Computed values

Si-N bond breaking by H2F3⁻ (aqueous, SiO_xN_y cluster model Si(OSiH3)2(NH2)-NHSiH3), 3 additional explicit H₂O, etchant at 1 mol L⁻¹, associative reaction path; r²SCAN-D4/SMD//B3LYP-D4 (remark: this method missed its lab check); G_rel of the 4th TS (Si–N bond-breaking step, 25 °C, separated reactants as reference) -44.5 kJ/mol; G_rel of the product complex (25 °C, reference: infinitely separated reactants) -108.9 kJ/mol